{"compound": "Al2O3", "system": "lattice Al atom given an initial recoil energy, corundum phase, site bonded to 6 oxygen atoms, 190-atom box at 0 K, one simulation with 56.3 eV transferred to the atom, knock-on in the [1 -0.81 -0.19 -0.49] direction, 39° from head-on with a bonded neighbor, initial line of flight missing the aluminum atom 3.1 Å ahead by 0.7 Å", "method": "PBEsol on r2SCAN geometries", "remark": "not checked against measurements", "maximum potential energy along the trajectory relative to the perfect crystal [eV]": 37.30}
{"compound": "Si3N4", "system": "lattice N atom given an initial recoil energy, β-Si3N4 lattice, site off the triad axes, 3-fold coordinated by Si, cell size 182 atoms, temperature 0 K, [-0.5 1 -0.5 -0.02] knock-on aimed 62° off a bonded neighbour, N atom at a lateral offset of 0.0 Å and a forward distance of 4.8 Å, one event with 29.7 eV transferred to the struck atom", "method": "HSE06 on r2SCAN geometries", "remark": "not checked against measurements", "maximum potential energy along the trajectory relative to the perfect crystal [eV]": 25.01}
{"compound": "cubic Si", "space_group": "Fd-3m, No. 227", "system": "lattice Si atom given an initial recoil energy, E_PKA = 15.7 eV, single run, coordination 4 Si, 144-atom box, 0 K, recoil angle ≈3° to [221] and 19° to a PKA-to-neighbor bond vector, impact parameter b = 0.8 Å for Si 2.2 Å ahead", "method": "r2SCAN molecular dynamics", "ΔE_pot at 3.27 fs (relative to the pristine crystal) [eV]": 0.98, "ΔE_pot at 5.54 fs (relative to the pristine crystal) [eV]": 3.08, "ΔE_pot at 8.06 fs (relative to the pristine crystal) [eV]": 6.28, "ΔE_pot at 11.22 fs (relative to the pristine crystal) [eV]": 7.96, "ΔE_pot at 16.68 fs (relative to the pristine crystal) [eV]": 4.55, "ΔE_pot at 24.25 fs (relative to the pristine crystal) [eV]": 5.06}
{"compound": "cubic SiGe", "space_group": "F-43m, No. 216", "system": "lattice Si atom given an initial recoil energy, 144-atom simulation box at 0 K, individual trajectory at recoil energy 10.9 eV, 4 bonded Ge neighbours, impulse along [0.34 0.92 -1] at 49° to the direction towards one of them, Si atom 3.8 Å forward along the recoil axis and 1.0 Å off it", "method": "r2SCAN molecular dynamics", "ΔE_pot at 3.92 fs (relative to the pristine crystal) [eV]": 0.62, "ΔE_pot at 5.26 fs (relative to the pristine crystal) [eV]": 1.05, "ΔE_pot at 8.03 fs (relative to the pristine crystal) [eV]": 2.06, "ΔE_pot at 10.97 fs (relative to the pristine crystal) [eV]": 3.05, "ΔE_pot at 17.36 fs (relative to the pristine crystal) [eV]": 3.81, "ΔE_pot at 25.86 fs (relative to the pristine crystal) [eV]": 4.39}
{"compound": "cubic Ge", "space_group": "Fd-3m, No. 227", "system": "lattice Ge atom given an initial recoil energy, E_PKA = 27.1 eV, one run, T = 0 K, 144 atoms, CN = 4 (Ge), initial velocity along [0.69 1 -0.38], 54° off the PKA→bonded neighbor vector, impact parameter b = 1.3 Å to Ge 4.5 Å ahead", "method": "r2SCAN molecular dynamics", "ΔE_pot at 5.3 fs (relative to the pristine crystal) [eV]": 0.90, "ΔE_pot at 8.01 fs (relative to the pristine crystal) [eV]": 1.76, "ΔE_pot at 12.16 fs (relative to the pristine crystal) [eV]": 3.07, "ΔE_pot at 17.87 fs (relative to the pristine crystal) [eV]": 4.18, "ΔE_pot at 26.72 fs (relative to the pristine crystal) [eV]": 5.71, "ΔE_pot at 39.68 fs (relative to the pristine crystal) [eV]": 10.79}
{"compound": "hexagonal AlN", "space_group": "P6_3mc, No. 186", "system": "lattice N atom given an initial recoil energy, WZ, PKA coordinated by 4 Al, 192 atoms, 0 K, [-1 0.57 0.43 0.55] recoil, 33° to a PKA→bonded neighbor vector, impact parameter b = 1.0 Å for Al 1.6 Å downrange, single run, E_PKA = 20.6 eV", "method": "HSE06 on r2SCAN geometries", "remark": "not checked against measurements", "maximum potential energy along the trajectory relative to the perfect crystal [eV]": 17.43}
{"compound": "SiC", "space_group": "P63mc", "system": "recoiling C atom, 4H polytype, on one of the polytype's inequivalent sites, bonded to 4 Si, 192-atom cell at 0 K, kicked along [-0.03 -0.97 1 0.8], 57° from pointing at a bonded neighbour, on a line that passes 1.6 Å from the Si atom 4.1 Å ahead, one trajectory after a recoil of 22.6 eV", "method": "r2SCAN molecular dynamics", "ΔE_pot at 24.24 fs (relative to the pristine crystal) [eV]": 16.62, "ΔE_pot at 37.08 fs (relative to the pristine crystal) [eV]": 19.22, "ΔE_pot at 54.68 fs (relative to the pristine crystal) [eV]": 18.89, "ΔE_pot at 82.63 fs (relative to the pristine crystal) [eV]": 17.65, "ΔE_pot at 121.73 fs (relative to the pristine crystal) [eV]": 17.19, "ΔE_pot at 182.28 fs (relative to the pristine crystal) [eV]": 15.79}
{"compound": "SiO2", "system": "lattice O atom given an initial recoil energy, α-quartz structure, PKA coordinated by 2 Si, 180-atom supercell, T = 0 K, recoil direction ~3° from [0001] and 68° from the direction to a bonded neighbor, impact parameter 1.2 Å to the O atom 3.0 Å ahead, single trajectory at a PKA energy of 14.3 eV", "method": "PBEsol on r2SCAN geometries", "remark": "not checked against measurements", "maximum potential energy along the trajectory relative to the perfect crystal [eV]": 10.89}
{"compound": "Si2N2O", "system": "recoiling N atom, sinoite structure, axes c < b < a, bonded to 3 Si, 200-atom cell at 0 K, kicked along [0.34 0.45 -1], 51° from pointing at a bonded neighbour, on a line that passes 1.3 Å from the Si atom 1.1 Å ahead, one trajectory after a recoil of 17.2 eV", "method": "RPBE on r2SCAN geometries", "remark": "not checked against measurements", "maximum potential energy along the trajectory relative to the perfect crystal [eV]": 13.79}
{"compound": "cubic GaAs", "space_group": "F-43m, No. 216", "system": "lattice As atom given an initial recoil energy, E_PKA = 10.9 eV, single run, coordination 4 Ga, 144-atom box, 0 K, recoil angle ≈3° to [-1-1-1] and 3° to a PKA-to-neighbor bond vector, impact parameter b = 0.1 Å for Ga 2.5 Å ahead", "method": "HSE06 on r2SCAN geometries", "remark": "not checked against measurements", "maximum potential energy along the trajectory relative to the perfect crystal [eV]": 9.18}
{"compound": "cubic MgO", "space_group": "Fm-3m, No. 225", "system": "lattice O atom given an initial recoil energy, E_PKA = 42.8 eV, one run, T = 0 K, 184 atoms, CN = 6 (Mg), initial velocity along [0.2 -0.44 1], 26° off the PKA→bonded neighbor vector, impact parameter b = 0.8 Å to Mg 4.6 Å ahead", "method": "RPBE on r2SCAN geometries", "remark": "not checked against measurements", "maximum potential energy along the trajectory relative to the perfect crystal [eV]": 31.62}
{"compound": "HfO2", "system": "lattice O atom given an initial recoil energy, monoclinic baddeleyite structure, axes a < b < c, β = 99°, bonded to 4 Hf, 192-atom cell at 0 K, kicked about 3° off the line of one of its bonds, towards that neighbour, 3° from pointing at a bonded neighbour, 53° from the c axis, on a line that passes 0.1 Å from the Hf atom 2.1 Å ahead, one trajectory after a recoil of 35.7 eV", "method": "r2SCAN", "remark": "not checked against measurements; the pseudopotentials are a few % off in the closest collision", "maximum potential energy along the trajectory relative to the perfect crystal [eV]": 32.70}